Crystal & System & Method & Remark & Result \\
\hline
amorphous InGaZnO4 of low density (5.24 g/cm³) & Zn atom (bonded to 4 O; 3.24 Å from the defect) at interstitial H (charge +1; as a hydroxyl; nearest metals In at 2.4 Å, In at 2.6 Å, Ga at 2.9 Å, Ga at 3.0 Å and Zn at 3.2 Å) & LAK on r2SCAN geometries & such values missed their lab check; a learned potential made the glass & ⁶⁷Zn quadrupolar coupling constant C_Q 23.1 MHz \\
amorphous In-Zn oxide (In:Zn = 1:3) & Zn atom (bonded to 4 O; 3.15 Å from the defect) at an O vacancy (charge 0; the missing O was bonded to 1 In and 3 Zn; nearest metals Zn at 1.6 Å, Zn at 1.8 Å, In at 1.9 Å, Zn at 3.1 Å and Zn at 3.2 Å) & DFT (r2SCAN) & such values missed their lab check; a learned potential made the glass; it may ionize in a larger cell & ⁶⁷Zn quadrupolar coupling constant C_Q -18.8 MHz; quadrupole asymmetry parameter η 0.80 \\
amorphous In-Ga-Zn oxide (In:Ga:Zn = 2:1:3) & Zn atom (bonded to 4 O at 1.95 to 2.06 Å) (the higher in coupling of 2 such), defect-free, quenched sample 1 & r2SCAN with semicore states & such values missed their lab check; a learned potential made the glass & ⁶⁷Zn quadrupolar coupling constant C_Q 28.6 MHz \\
non-crystalline In–Ga–Zn oxide with [In]:[Ga]:[Zn] = 1:3:6 & Zn atom (bonded to 4 O; 2.52 Å from the defect) at an O vacancy holding one H (charge -1; as H on metal; the missing O was bonded to 1 Ga and 3 Zn; nearest metals Ga at 1.7 Å, Zn at 2.0 Å, Zn at 2.7 Å, Zn at 3.1 Å and Zn at 3.2 Å) & DFT (r2SCAN) & such values missed their lab check; a learned potential made the glass; it may ionize in a larger cell; metals trap two of the electrons, and in HSE06 such forms are almost never as stable as charge +1 & ⁶⁷Zn quadrupolar coupling constant C_Q 22.2 MHz; quadrupole asymmetry parameter η 0.47 \\
non-crystalline In–Ga–Zn oxide with [In]:[Ga]:[Zn] = 1:1:4 & Zn atom (bonded to 4 O at 1.92 to 1.99 Å), defect-free, melt-quenched sample 4 & DFT (r2SCAN) & such values missed their lab check; a learned potential made the glass & ⁶⁷Zn quadrupolar coupling constant C_Q -19.2 MHz; quadrupole asymmetry parameter η 0.23 \\
non-crystalline In–Ga–Zn oxide with [In]:[Ga]:[Zn] = 5:1:3 & Zn atom (bonded to 5 O; 3.21 Å from the defect) at interstitial H (charge +1; as a hydroxyl; nearest metals Zn at 2.6 Å, In at 2.8 Å, Zn at 2.8 Å, In at 2.9 Å and Ga at 3.0 Å) & HSE06 on r2SCAN geometries & such values missed their lab check; a learned potential made the glass; includes a lasting rearrangement of the glass & ⁶⁷Zn quadrupolar coupling constant C_Q 16.3 MHz \\
non-crystalline In–Ga–Zn oxide with [In]:[Ga]:[Zn] = 4:2:3 & Zn atom (bonded to 4 O; to 5 O without the defect; 3.47 Å from the defect) at an O vacancy holding two H (charge 0; as two H on metals; the missing O was bonded to 4 In; nearest metals In at 2.1 Å, In at 2.2 Å, In at 2.6 Å, In at 2.6 Å and In at 3.3 Å) & LAK on r2SCAN geometries & such values missed their lab check; a learned potential made the glass; the sign means little, as η is near 1 & ⁶⁷Zn quadrupolar coupling constant C_Q 16.8 MHz \\
non-crystalline In–Ga–Zn oxide with [In]:[Ga]:[Zn] = 4:1:1 & Zn atom (bonded to 4 O; 2.44 Å from the defect) at an O vacancy (charge +2; the missing O was bonded to 1 In, 1 Ga and 2 Zn; nearest metals In at 2.3 Å, Zn at 2.4 Å, Zn at 2.5 Å, Ga at 3.1 Å and Zn at 3.2 Å) & DFT (r2SCAN) & such values missed their lab check; a learned potential made the glass; includes a lasting rearrangement of the glass & ⁶⁷Zn quadrupolar coupling constant C_Q -29.8 MHz; quadrupole asymmetry parameter η 0.79 \\